DFT results

Formula & System & Functional & Remark & Bare-surface work function Φ$_{0}$ [eV] \\
\hline
pristine (111) facet of Cu & ordered monolayer of the thiol C6H5F9S (R-SH → RS* + ½ H2, R = 1H,1H,2H,2H-perfluorohexyl), surface density 2.6 molecules per nm², 1 in each cell & rev-vdW-DF2 & not checked against measurements & 5.08 \\